{"formula": "CsY(SeO3)Cl2", "sg": "P21/c", "xc": "HSE06 hybrid DFT", "high-frequency relative permittivity": 2.68, "refractive index": 1.64, "optical anisotropy Δn": 0.076, "normal-incidence reflectivity from ε∞": 0.058, "αe [Å³ per formula unit]": 16.9}
{"formula": "ordered Cd0.5Zn0.5Te", "sg": "P3m1", "xc": "HSE06 + spin-orbit coupling", "Seebeck coefficient α at 900 K without doping [uV/K]": -516}
{"formula": "ordered GeSe0.2S0.8", "sg": "C2/m", "case": "p-type transport", "xc": "r²SCAN + spin-orbit coupling", "remark": "The undoped crystal's own electrons and holes change the coefficient by 10 μV/K or more up to 10¹⁸ per cm³ at 300 K, up to 10¹⁹ at 600 K and up to 10¹⁹ at 900 K, and the second set's often at heavier doping and lower temperature too. Those values hang on the gap, and on giving electrons and holes the same relaxation time. r2SCAN usually makes a gap too narrow. HSE06 gives these bands a gap of 0.14 eV", "absolute Seebeck coefficient S(T = 900 K) at doping level N = 1e+18 cm⁻³ [uV/K]": 43, "absolute Seebeck coefficient S(T = 900 K) at doping level N = 1e+19 cm⁻³ [uV/K]": 75, "absolute Seebeck coefficient S(T = 900 K) at doping level N = 1e+20 cm⁻³ [uV/K]": 120}
{"formula": "magnesium nickel manganese oxide Mg14NiMnO16", "sg": "Pmmm", "xc": "r²SCAN+U", "maximum phonon frequency [cm⁻¹]": 693, "frequency of the highest longitudinal optical (LO) mode at the Γ point [cm⁻¹]": 688, "DOS-weighted average phonon frequency ωav [cm⁻¹]": 386, "ΘD from the first moment of the phonon DOS [K]": 741, "maximum phonon gap [cm⁻¹]": 0, "ZPVE [meV/atom]": 71.9}